Calculated properties

When L10 NiCu in P4/mmm, #123 is calculated with revPBE, the formation energy is 0.07 eV/atom.
When cristobalite silicon dioxide in P4_12_12, #92 is calculated with PBEsol, the formation energy is -2.77 eV/atom. When it is measured, the formation enthalpy is -909.5 kJ/mol (α-cristobalite, 298 K).
When LiTaF3 in R-3, #148 is calculated with PBEsol, the formation energy is -2.44 eV/atom.
When HfZrNb2O8 in C222, #21 is calculated with PBE (remark: doubtful: it includes the strain energy of another functional's geometry), the formation energy is -2.95 eV/atom.
When Al2InN3 in Immm, #71 is calculated with PET-MAD-S 1.6 (machine-learned potential), the formation energy is -0.81 eV/atom.
We ran PBE on NaGe2 in P-3m1 and found that its formation energy is -0.03 eV/atom.
We ran PET-OMat-S (machine-learned potential) on K3NaAg8 in P3m1 and found that its formation energy is -0.03 eV/atom.
When MgY4P4O in P-43m, #215 is calculated with MACE-MPA-0 (machine-learned potential), the formation energy is -1.43 eV/atom.